Simulation summary

According to r2SCAN, N on O's site next to Si on Hf's site in HfZrO4 [Pc] (polar orthorhombic phase, Hf and Zr in alternate (001) planes, charge -1, at a 4-fold site of O, C1 symmetry, local vibrational mode: the highest of 3, mainly a stretch of Si-N) (remark: its lab check passed, but had no case like this) has a harmonic vibrational wavenumber of 1004 cm⁻¹, a wavenumber ν̃ in the harmonic approximation (Si-30 replacing Si-28 on the defect's Si site) of 993 cm⁻¹, a harmonic vibrational frequency with the defect's ¹⁴N replaced by ¹⁵N of 985 cm⁻¹ and a harmonic LVM frequency with one ¹⁶O located 1.64 Å from the defect Si replaced by ¹⁸O of 1001 cm⁻¹.
According to HSE06 ΔSCF on HSE06+D3(BJ) geometries, an S atom (bonded to 3 Hf at 2.48 to 3.02 Å; 0.6 Å from the defect's centre; 0.5 Å into the amorphous HfO2 from the interface) at an O vacancy (charge 0; 1.1 Å into the amorphous HfO2 from the interface) in a stack of a-HfO2/1L-MoS2 heterostructure (remark: atoms' shifts narrowly missed their lab check; one small model of the interface; includes a wider rearrangement of the stack; atoms move off their sites; includes this model's interface dipole) has a ΔBE S 2p vs. the mean reference line in pristine monolayer MoS2 of -2.34 eV.
At the HSE06 level, a vacancy of Si next to interstitial H in 4H-SiC [P63mc] (on the quasi-cubic site of Si, net spin 1 μB at charge -2 and 0 μB at charge -3) (remark: such energies were too low in their lab check) shows a vertical emission energy for radiative capture of an electron by the defect in charge state -2 of 0.13 eV, a Franck-Condon photoionization energy for electron release from charge -3 of 0.90 eV, a photon energy of vertical emission on hole capture at charge -3, if radiative of 2.24 eV and an optical ionization energy (vertical) for hole detrapping from charge -2 of 3.01 eV.
At the optB88-vdW//rev-vdW-DF2 level, the reaction Si3H8* → SiH3SiHSiH3* + H* on Ni/Si-terminated NiSi(111) precovered with 1.3 iPr-amd per nm² (1.54 nm² cell, iPr-amd: N,N'-diisopropylacetamidinate) (remark: the same calculation in rev-vdW-DF2 missed its lab check on clean surfaces' barriers; an adsorbed state may be short-lived; a lower path, on which other bonds change too, may exist) shows a reverse Ea relative to isolated adsorbed products of 1.66 eV.
According to harmonic transition-state theory on RPBE//rev-vdW-DF2, the surface reaction SiH4(ads) → SiH3(ads) + H(ads) on Co/Si-terminated CoSi(100) initially covered with CO at 3.4 per nm² (1.17 nm² cell) (remark: it may split as it lands) has a log10 k_fwd (s⁻¹) at 200 °C of 11.5, a log10 k_fwd (s⁻¹) at 300 °C of 11.9 and a log10 k_fwd (s⁻¹) at 400 °C of 12.1.
At the HSE06 on r2SCAN geometries level, an O atom (bonded to 3 In; to 4 In without the defect; 3.80 Å from the defect) at an O vacancy holding two H (charge +2; as one H on metal and a hydroxyl; the missing O was bonded to 3 In; nearest metals In at 2.0 Å, In at 2.3 Å, In at 2.7 Å, Zn at 2.8 Å and In at 3.5 Å) in amorphous In-Zn oxide (In:Zn = 5:1) (remark: such values missed their lab check; a learned potential made the glass) shows a NQCC C_Q for ¹⁷O of 2.85 MHz.
According to r2SCAN on r2SCAN+rVV10 geometries, an O atom (bonded to C and Ti; accepting an H bond from O; one of 4 alike) of intact adsorbed Ti(OEt)4 on hydroxylated α-Al2O3(0001) slab carrying 15.3 bridging OH groups per square nanometer of surface (coverage 0.73 per nm²) has a net Bader charge of the oxygen atom in the ground state of -1.17 e, a Bader charge on O in the core-hole state, including the charge of the hole of -0.71 e, a core-hole-induced increase in the adsorbate's Bader electron count (overestimates CT) of 0.11 and a spread of initial-state O 1s binding-energy shifts over like sites (maximum minus minimum) of 0.35 eV.
At the binary-encounter-Bethe (BEB) theory on Hartree-Fock orbitals with an ωB97M-V threshold level, gaseous AsI3 (name: arsenic triiodide) (remark: this method missed its lab check) shows a maximum total electron ionization cross section σ_max of 19.2 Å².
At the r2SCAN level, amorphous gallium zinc oxide (Ga:Zn = 1:1 in atomic ratio) with interstitial oxygen (at a site where it rests at charge 0 as a peroxide ion, with O bonded to Ga at 1.93 Å, Zn at 2.02 Å, and O bonded to Zn at 1.96 Å, Zn at 1.96 Å) (remark: a learned potential made the glass; not checked against measurements, and a related check on crystals missed; the RPA puts such levels lower in energy; one site in one model; may include the glass's own relaxation) shows an E_CBM - E(0/-2) of 1.20 eV.
According to ωB97M-V/C-PCM//B3LYP-D4, the aqueous cleavage of the Si-N bond of SiF3-NHBH2 (a cluster model of SiBN) by H3PO4 (3 further explicit waters, etchant at 1 mol/L, associative path) (remark: this method missed its lab check; the change with temperature is unreliable; ωB97M-V's Si-N barriers are far below those from measured etch rates) has a base-10 logarithm of the per-bond Eyring rate in s⁻¹ at 80 °C and an etchant concentration of 1 mol L⁻¹ of 0.6 and a base-10 logarithm of the per-bond Eyring rate in s⁻¹ at 160 °C and an etchant concentration of 1 mol L⁻¹ of 0.9.
At the LC-ωPBE-D3(BJ)/SMD//B3LYP-D4 level, the reaction H2O + SiF2(OH)(GeH3) → SiF2(OH)2 + GeH4 in aqueous solution (undissociated molecules at 1 mol/L in pure water, no explicit solvent) (remark: checked against only a few measurements) shows a G(products) − G(reactants) at 25 °C of -99.6 kJ mol⁻¹.
According to r2SCAN+rVV10 on r2SCAN geometries, cleavage on the (001) plane of PtSi [Pnma] (MnP-type structure, axes b < a < c, cut between atomic planes 0.98 Å apart, with Si outermost on both sides) (remark: not checked against measurements; in r2SCAN the structure is unstable, or nearly so, even before it's strained) has a work of cleavage into two relaxed (1×1) surfaces of 3.76 J m⁻², an unrelaxed cleavage energy (total for both faces) of 4.23 J m⁻² and an ideal cleavage strength (rigid separation, estimated at the opening where the r2SCAN stress peaks) of 28.0 GPa.
At the rev-vdW-DF2 level, the band of the rock of CH3 bonded to N (mixed with the antisymmetric N-C stretch of CH3 bonded to N; the 2nd highest in wavenumber of 3 such; 3 modes per cell) at the reacting site after the step SiMe3(NMe2) → SiMe3* + NMe2* on clean monoclinic ZrO2(-111) surface (1.3 nm² cell) (remark: such values missed their lab check in r2SCAN+rVV10; the product may have lower forms) shows an intensity-weighted band center in the harmonic approximation of 1093 cm⁻¹.
At the r2SCAN level, an O atom (bonded to 3 In and 1 Zn; to 3 In without the defect; 2.49 Å from the defect) at an O vacancy with one H 2.7 Å away (charge -1; as H on metal; the missing O was bonded to 3 In; the metals nearest to the vacant site are Ga at 1.6 Å, In at 2.1 Å, In at 2.1 Å, In at 2.2 Å and In at 3.9 Å) in amorphous In-Ga-Zn oxide (In:Ga:Zn = 10:1:1) (remark: not checked against measurements; a learned potential made the glass; it may ionize in a larger cell; metals trap two of the electrons, and in HSE06 such forms are almost never as stable as charge +1; without the cell's charged background, about 0.2 eV higher per unit of positive charge; with the core hole its sign may differ) shows an initial-state oxygen 1s core-electron binding energy minus its mean value in the film without defects of 0.22 eV and an initial-state chemical shift of the O 1s XPS binding energy from the same atom's defect-free value of 0.20 eV.
According to r2SCAN+rVV10, the reaction Si-O + H2 → Si-H + H-O of one molecule with one Si-O bond in Si4O5N2 in non-crystalline form (at one 1.69 Å bond picked for a low transition state, with the attacked Si bonded to 3 N and 1 O, and the leaving O to 2 Si at an angle of 94° to the bond) (remark: a learned potential made the glass) has a ΔE_ZPE (free gas + empty glass → pre-reactive complex) of 0.09 eV and a zero-point energy correction to the reaction energy (relative to the free gas and the empty glass) of 0.25 eV.
At the PBEsol level, Zr/W(110), single adatom at a close-packed step (remark: the same calculation in r2SCAN+rVV10 missed its lab check on metal adatoms) shows an E_ads(step foot) relative to the gas-phase atom (negative = exothermic) of -7.966 eV.